DFT results

Crystal	Space group	Case	Method	Result
CsRb3Tl2In2Te4	Pm	-	PET-OMat-S (machine-learned potential)	volume 45.2 Å³ per atom
SnSi$_{2}$Ge$_{3}$	P3m1	-	optB88-vdW	formation energy 0.10 eV per atom
SrYAl$_{2}$	Amm2	-	DFT (PBEsol)	Poisson's ratio (Hill average) 0.224; longitudinal speed of sound in a polycrystal 4.640 km/s; transverse speed of sound in a polycrystal 2.767 km/s; elastic Debye temperature 304.5 K
1T-HfS$_{2}$	P$\bar{3}$m1	+1.5% equibiaxial strain in (0001), other strain components zero	r²SCAN+rVV10	theoretical smallest direct gap 2.200 eV
Be$_{3}$Hg$_{3}$S$_{4}$Se$_{2}$	P3m1	-	hybrid DFT (HSE06)	theoretical band gap 0.52 eV
PdAu	P$\bar{3}$m1	-	r²SCAN+SOC	theoretical band gap 0.00 eV
InGa$_{2}$AlSb$_{2}$As$_{2}$	Cm	-1% uniaxial strain parallel to [001]	DFT (PBEsol)	theoretical band gap 0.17 eV
GaSi$_{2}$Ge	R3m	-	PET-OMat-S (machine-learned potential)	lowest optical phonon at the zone centre (negative if imaginary) 100.9 cm⁻¹